Computed values

[r2SCAN] Ba3ScFe2O9 (P-3m1), neutral O vacancy (next to 1 Fe), 30-atom cell, from the pure elements: E_form = 1.1 eV
[optB88-vdW] W3ReSSe7 (P1) (remark: doubtful: the cell's symmetry or starting geometry may have kept it from a lower structure): average DOS within approximately ±0.4 eV of the Fermi level = 0.212 states/eV per atom
[HSE12s] Ru2CuAl3 (P4/nmm), (100) surface, 4.2 Å film: calculated bandgap = 0.0 eV
[HSE06] ordered Sn0.25Ge0.75 (Cm), indium replacing germanium (site 10 of 12), 1 of 36 replaced: average DOS within approximately ±0.4 eV of the Fermi level = 0.091 states/eV per atom
[rVV10] PdPt3Se8 (R-3m), nanosheet, 1-layer-thick film: conduction band minimum below the vacuum level = 4.9 eV
[HSE06] AlPd2 (Pnma), gold replacing aluminum, 1 of 8 replaced (remark: doubtful: it includes the strain energy of another functional's geometry): substitution energy E_sub = 2.7 eV
[PBEsol] VCs2F4(100) surface (I4/mmm), 6.3 Å thick film (remark: not the ground state): work function φ = 1.4 eV
[HISS+SOC] SnPtO4 (Cmmm), (010) surface, 6.6 Å film: conduction band minimum below the vacuum level = 6.2 eV
[PET-OMat-S (machine-learned potential)] AuPdTi2Zr2 (I-4m2): volume = 19 Å³ per atom
[PBEsol+DMFT] NbScGe(001) surface (I4/mmm), 7.4 Å thick film: largest long-lived d-shell local moment in the paramagnetic state = 0.124 Bohr magnetons, maximum short-time (τ = 0) d-shell moment = 1.718 Bohr magnetons, mass enhancement m*/m = 1.046
[vdW-DF2] ordered TaMoS3.5Te0.5 (P3m1), neutral tantalum-on-molybdenum antisite defect (site 2 of 2), 36 atoms per supercell: average DOS within approximately ±0.4 eV of the Fermi level = 0.510 states/eV per atom
[HISS] InNiRhZr (F-43m), gallium replacing indium, 1 of 8 replaced: average DOS within approximately ±0.4 eV of the Fermi level = 0.553 states/eV per atom
[BEEF-vdW] In2Rb2As2O(010) surface (C2/m), 10.7 Å thick film: conduction band minimum below the vacuum level = 3.5 eV
[PBEsol] Al3Ni2Mn, (110) surface slab, ~8 Å thick, outermost Al replaced by Ga: magnetic moment per atom = 0.4 μ_B/atom
[r2SCAN] AlCr2(10-10) surface (P-3m1), 14.1 Å thick film: ⟨d_NN⟩ = 2.350 Å, slab thickness d between the centres of the outermost atoms = 12.45 Å
[r2SCAN] TaFeSr2O6, (010) surface slab, ~11 Å thick, outermost O replaced by S: E_vac − E_VBM = 6.5 eV